V2O5 (Cc), (11-1) surface by DFT-r2SCAN (remark: may be polar) -> γ_surf 0.53 J/m²
CaBeC₂O₆ (C2/c) by DFT-r2SCAN -> average volume per atom 10.2 Å³/atom
GaZnFe (P-3m1) by DFT-r2SCAN -> stabilisation energy of spiral magnetic order with respect to the lowest-energy collinear order 0.0 meV per magnetic atom, spin-spiral twist rate q 0 ° per nm, deviation from collinearity of the nearest mutually rotated spins in the spin spiral 0.00 deg
Cr₂CoCuTe₆ (P-4m2) by r2SCAN+rVV10 -> average volume per atom 24.4 Å³/atom
IrInFe₂O₆ (P-3m1) by DFT-r2SCAN -> maximum local magnetic moment 3.61 μB, saturation magnetization 0.00 T, lowest energy among non-FM spin configurations, referenced to FM -236 meV per magnetic atom
Sc₂Si₂N₄Se (Pmn2₁) by r2SCAN+rVV10 -> density 3.93 g cm⁻³, E_compound − E_competing phases 223 meV/atom, cohesive energy per atom 5.95 eV atom⁻¹
Ag₂Ge₂RuS₅ (P1) by r2SCAN+rVV10 -> average volume per atom 19.9 Å³/atom
B6C2F12 (R-3) by HSE06+D3 -> calculated band gap 8.40 eV
MoFe₃O₆ (P-1) by r2SCAN+U -> incompressibility 207 GPa
Cr3Zn2N (P4132) by DFT-r2SCAN -> density 6.91 g cm⁻³, E_compound − E_competing phases 75 meV/atom, cohesive energy per atom 3.30 eV atom⁻¹, N(EF) 0.28 per eV per atom
Mn₂CaGeN₄ (Pc) by DFT-r2SCAN -> magnetic moment per atom 0.00 Bohr magnetons per atom
CPN₃ (R-3m) by r2SCAN+rVV10 -> density 2.21 g cm⁻³, E_compound − E_competing phases 81 meV/atom, cohesive energy per atom 5.31 eV atom⁻¹